{"formula": "hexagonal Os (osmium)", "sg": "P63/mmc, No. 194", "case": "Nb on a lattice site (Nb_Os)", "xc": "PBEsol on r2SCAN geometries", "remark": "not checked against measurements", "E_sol(Nb) vs. bulk Nb [eV]": -0.49}
{"formula": "product complex of the gas-phase abstraction TiCpCl3 + GeH3 → TiCpCl2 + GeH3Cl", "case": "doublet", "xc": "r2SCAN-D4//ωB97X-D3(BJ)", "remark": "not checked against measurements", "enthalpy at 298 K with respect to the infinitely separated reactants [kJ mol⁻¹]": -59.7}
{"formula": "gas-phase addition of SiH2Cl2 to Ta((CH3)3CN)(N(CH3)2)3 giving Ta(SiH2ClNC(CH3)3)(N(CH3)2)3Cl", "xc": "PBE0-D3(BJ)//ωB97X-D3(BJ)", "remark": "not checked against measurements", "singlet TS enthalpy at 298 K with respect to the isolated reactants (step 1 of 2) [kJ mol⁻¹]": -6.3}
{"formula": "clean (110) surface of molybdenum", "case": "band of the antisymmetric Mo-C stretch of C bonded to three Mo and O (mixed with the skeletal bend at C bonded to three Mo and O; one mode per cell) at the reacting site after the step Ru(dmbd)(CO)3 → Ru(dmbd)(CO)2* + CO* (dmbd = 2,3-dimethylbutadiene), 1.1 nm² cell", "xc": "r2SCAN+rVV10", "remark": "such values missed their lab check in r2SCAN+rVV10; the product may have lower forms", "wave number (harmonic) [cm^-1]": 316, "harmonic band position after H → D exchange [cm^-1]": 315}
{"formula": "H_i in a-In-W-Zn-O (In:W:Zn = 3:1:2)", "case": "mean over samples", "xc": "HSE06 (relaxed in HSE06)", "remark": "a learned potential made the glass; not checked against measurements; the RPA puts such levels lower in energy; single trapped electrons weren't searched, and may be lower in hybrids", "E_CBM − ε(+1/-1) for the lowest-energy site at each q (hydride only at q = -1) [eV]": -0.32, "E_CBM − ε(+1/-1), each charge state in its own ground-state site [eV]": 0.15}
{"formula": "gas-phase dissociative ionization e⁻ + NiH(dmamp) → NiH + dmamp⁺ (rearranged) + 2 e⁻", "case": "dmamp: 1-dimethylamino-2-methyl-2-propoxo", "xc": "r2SCAN-D4//ωB97X-D3(BJ)", "remark": "not checked against measurements", "0 K thermochemical threshold energy [eV]": 8.76}
{"formula": "hydroxylated bixbyite In2O3(111), with 3.4 bridging OH per nm²", "case": "O atom (in CHO2; bonded to C, and to In of the surface; accepting an H bond from O; one of 2 alike) of reacted HCOOH (split into CHO2 (on In) and H (on O)), coverage 0.56 per nm²", "xc": "HSE06 ΔSCF on r2SCAN+rVV10 geometries", "remark": "not checked against measurements; other products may be lower", "EB(O 1s) − EB(O 1s, O bonded to C in HCOOH gas) [eV]": -2.36}
{"formula": "monoclinic zirconium dioxide", "case": "Ta-Mg pair (Ta_Zr–Mg_Zr), charge 0, spin 1/2, about C1 symmetry, nucleus: O with 1 Mg at 2.18 Å and 2 Zr at 2.20 to 2.26 Å, with the most spin", "xc": "DD-PBE0 on HSE06 geometries", "remark": "this charge is never the stable one", "a_iso(¹⁷O) [MHz]": -40.5, "¹⁷O anisotropic HFCC A_aniso (A∥ = A_iso + 2A_aniso) [MHz]": -125, "nuclear quadrupole coupling constant of ¹⁷O [MHz]": -14.8, "Voronoi spin population of the atom [electrons]": 0.856}
{"formula": "amorphous phase of In-Ga-Zn-O with 1:4:1 cation stoichiometry", "case": "O atom (bonded to 3 Ga; to 2 Ga without the defect; 3.47 Å from the defect) at an O vacancy (charge 0; the missing O was bonded to 3 Ga; nearest metals Ga at 1.4 Å, Ga at 1.7 Å, Ga at 2.0 Å, Ga at 3.3 Å and Ga at 3.7 Å)", "xc": "r²SCAN", "remark": "such values missed their lab check; a learned potential made the glass; includes a lasting rearrangement of the glass", "oxygen-17 quadrupolar coupling C_Q [MHz]": 5.48, "electric field gradient asymmetry parameter": 0.28}
{"formula": "amorphous phase of In-Ga-Zn-O with 10:1:1 cation stoichiometry", "case": "O atom (bonded to 3 In and 1 Zn at 2.09 to 2.27 Å), defect-free, quenched sample 7", "xc": "r2SCAN with semicore states", "remark": "such values missed their lab check; a learned potential made the glass", "oxygen-17 quadrupolar coupling C_Q [MHz]": -3.17}
{"formula": "amorphous In-Ga oxide (In:Ga = 3:1)", "case": "H atom (neighbours Ga at 1.54 Å (which has 3 O); nearest O at 2.27 and 2.75 Å) at an O vacancy holding one H (charge 0; as H on metal; the missing O was bonded to 2 In and 1 Ga; nearest metals In at 2.0 Å, Ga at 2.2 Å, Ga at 2.9 Å, In at 3.3 Å and In at 3.6 Å)", "xc": "LAK on r2SCAN geometries", "remark": "not checked against measurements; a learned potential made the glass; it may ionize in a larger cell; this form is never the stable one in HSE06", "¹H isotropic hyperfine coupling constant [MHz]": 36.9, "¹H hyperfine coupling tensor principal component (smallest in magnitude) [MHz]": 32.6, "¹H hyperfine coupling tensor principal component (intermediate in magnitude) [MHz]": 33.8, "A_max(¹H) (hyperfine principal value of largest magnitude) [MHz]": 44.1}
{"formula": "Si3N4 on Si(001)", "case": "N atom (bonded to 3 Si at 1.72 to 1.77 Å; 4.2 Å from the defect's centre; 0.3 Å into the amorphous Si3N4 from the interface) at a Si vacancy (charge 0; 3.8 Å into the Si from the interface) in a stack", "xc": "HSE06", "remark": "one small model of the interface; atoms move off their sites", "ground-state N partial charge from intrinsic atomic orbitals [e]": -1.09}
{"formula": "the aqueous cleavage of the In-N bond of InF2(H2O)-NHIn(OH)2(H2O) (a cluster model of InN) by HF2⁻", "case": "3 further explicit waters, etchant at 1 mol/L, a path on which the metal first binds the new group", "xc": "B3LYP-D4/C-PCM", "remark": "this method missed its lab check; the metal has fewer neighbors than in many solids, so may react far more easily than its film; the metal may hold too few waters; ωB97M-V's barriers on metals are below measured ones; forms with a further bridge, which can be much lower, were left out", "Gibbs free energy increase at 25 °C between the two points that define the ωB97M-V barrier [kJ mol⁻¹]": 74.1}
{"formula": "a shorted capacitor of polar (Pca21) Hf0.5Zr0.5O2 (001) between O-ended RuO2(100) electrodes", "case": "8 cation planes thick, ordered alloy, rutile RuO2 strained to fit the film, abrupt single-domain model, polarization counted from cubic fluorite, with 1 O added for each outermost cation at its top interface, polarized toward the top interface, at the interface that the polarization points toward", "xc": "r2SCAN+rVV10", "remark": "not checked against measurements; the film reconstructed here", "Hf(film)–Ru(electrode) contacts per unit interface area [per nm²]": 5.0, "closest Hf(film)···Ru(electrode) contact [Å]": 3.30, "mean separation of film Hf and electrode Ru atoms in contact across the interface [Å]": 3.47}
{"formula": "Ge(111), with one Cl on each top Ge atom, after adsorbing 14.4 O per nm²", "case": "1.25 nm² cell", "xc": "rev-vdW-DF2//r2SCAN+rVV10", "remark": "a rebuilt layer, which a real surface needn't reach; r2SCAN+rVV10 missed its lab check on level shifts", "E_vac(modified) − E_vac(unmodified), each relative to the potential deep in the slab [eV]": -0.10}
{"formula": "wurtzite CdS, space group P6₃mc (No. 186), doped with Br at 1.39% of the S sites (2.8×10^20 cm^-3)", "case": "periodic array of neutral dopants, at the undoped r2SCAN+rVV10 lattice, no spin-orbit coupling", "xc": "LAK on r2SCAN geometries", "remark": "not checked against measurements", "number of conduction electrons per impurity atom": 1}
{"formula": "single Ta atom on free-standing 1L 1H-MoS2 with one S vacancy in the upper face at ε = +6% (biaxial tension)", "case": "at the transition state for passing through", "xc": "r2SCAN+rVV10", "height relative to the layer mid-plane (negative below) [Å]": 1.22, "atoms-in-molecules (AIM) charge on Ta [e]": 1.22, "Hirshfeld magnetic moment of Ta [μB]": 0.12, "total spin moment of the cell [μB]": 1, "nearest-neighbor Ta–S distance [Å]": 2.35, "nearest-neighbor Ta–Mo distance [Å]": 2.56}
{"formula": "luzonite Ga3AlAs4", "sg": "P-43m, No. 215", "case": "La dopant on an Al site (La_Al), an ordered alloy", "xc": "HSE06", "remark": "this charge state isn't settled", "La–As nearest-neighbour bond length for charge 0 [Å]": 2.78, "distance of the La atom from the lattice site, charge 0 [Å]": 1.07}
{"formula": "the aqueous cleavage of the Si-H bond of Si(OSiH3)2(SiH3)-H (a cluster model of silicon's native oxide) by acid hydrolysis with H3O⁺", "case": "3 further explicit waters, etchant at 1 mol/L, direct path with no adduct", "xc": "LC-ωPBE-D3(BJ)/SMD//B3LYP-D4", "remark": "this method missed its lab check; the change with temperature is unreliable; probably too high, as the hydronium must stay beside the bond", "log10 of the pseudo-first-order Eyring rate constant per bond in s⁻¹ at 80 °C and 1 mol/L etchant": -6.8, "log10 of the pseudo-first-order Eyring rate constant per bond in s⁻¹ at 160 °C and 1 mol/L etchant": -4.9}
{"formula": "MgZnO2 (Pmc2₁) with 12.5% Mo substitution for Mg (2.6×10²¹ cm⁻³)", "case": "ordered alloy, periodic array of neutral dopants, at the undoped r2SCAN lattice, site symmetry 1, no spin-orbit coupling", "xc": "TASK on r2SCAN geometries", "remark": "not checked against measurements; the host is distorted throughout the cell; another form is close in energy, and other methods may prefer it; one dopant per cell can't show mixed charge states", "free-carrier-to-dopant ratio n_free/N_dop (carriers in host bands)": 0.00}
{"formula": "α-gallium(III) nitride", "case": "Zn-Cd pair (Zn_Ga–Cd_Ga), net spin 2 μB at charge 0 and 1 μB at charge -1", "xc": "r²SCAN", "remark": "depends on the cell's size; such values missed their lab check", "emission FWHM at 0 K for electron capture in charge state 0 [eV]": 0.28}
{"formula": "monoclinic hafnia", "sg": "P21/c, No. 14", "case": "Ti-Si pair (Ti_Hf–Si_Hf), charge -1, spin 1/2, about C1 symmetry, nucleus: O with 1 Si at 1.65 Å, 1 Ti at 2.02 Å and 1 Hf at 2.08 Å, 2.02 Å from the atom with the most spin", "xc": "r2SCAN on HSE06 geometries", "remark": "in a test radical the isotropic part was over 25% off the all-electron value", "a_iso(¹⁷O) [MHz]": 2.59, "¹⁷O anisotropic HFCC A_aniso (A∥ = A_iso + 2A_aniso) [MHz]": -1.14}
{"formula": "rutile germania", "case": "Os dopant on a Ge site (Os_Ge), charge +2, atom: O with 1 Os at 1.87 Å and 2 Ge at 1.98 Å, 1.9 Å from the defect", "xc": "HSE06 ΔSCF on r2SCAN geometries", "remark": "such values missed their lab check", "EB(O 1s) − EB(O 1s, perfect crystal) [eV]": 1.29}
{"formula": "W_Ti in a-Ti35Al15N50", "case": "mean over sites", "xc": "PBEsol on r2SCAN geometries", "remark": "not checked against measurements; a learned potential made the glass; some hops differ from the host atom's; sites were chosen for an easy hop of the host's atom", "E_bind to an adjacent Ti vacancy (> 0 for attraction) [eV]": 0.06, "vacancy-hop activation energy relative to Ti self-diffusion (migration barrier difference minus binding energy) [eV]": 0.14}